## amorphous GaZnO_x (Ga/Zn = 1/2), Zn atom (with a share of the trapped electrons; neighbours O at 1.96 and 2.01 Å; nearest metal Zn at 2.45 Å; 1.54 Å from the defect) at an O vacancy with one H 3.9 Å away (charge -1; as H on metal; the missing O was bonded to 1 Ga and 3 Zn; the metals nearest to the vacant site are Zn at 1.5 Å, Zn at 1.6 Å, Zn at 1.8 Å, Zn at 2.0 Å and Zn at 3.3 Å)
HSE06 ΔSCF on r²SCAN geometries results
remark: not checked against measurements; a learned potential made the glass; metals trap two of the electrons, and in HSE06 such forms are almost never as stable as charge +1; without the cell's charged background, about 0.2 eV higher per unit of positive charge
Zn 2p core-level shift (CLS) from the mean Zn binding energy in the pristine film: 0.46 eV

## amorphous InZnO_x (In/Zn = 1/5), metal atom (of those within 4 Å) whose 1s level changes most at an O vacancy (charge +2)
HSE06 ΔSCF on r²SCAN geometries results
remark: not checked against measurements; a learned potential made the glass; without the cell's charged background, about 0.2 eV higher per unit of positive charge; some sites aren't minima in HSE06; some sites include a lasting rearrangement of the glass
site-averaged Zn 2p CLS (24 Zn sites, site BE minus mean Zn BE in the defect-free film): 0.68 eV
lower end of the range of Zn 2p binding-energy shifts ΔEb at 24 Zn sites (zero at the Zn mean of the film without defects): -0.07 eV
Zn 2p core-level binding energy shift relative to the Zn average in the defect-free film (maximum over 24 sites where the atom is Zn): 1.21 eV
Zn 2p BE shift vs. the defect-free film's Zn mean (average of the 16 sites with 3 O as bonded neighbors): 0.86 eV
Zn 2p BE shift vs. the defect-free film's Zn mean (average of the 8 sites with 4 O as bonded neighbors): 0.32 eV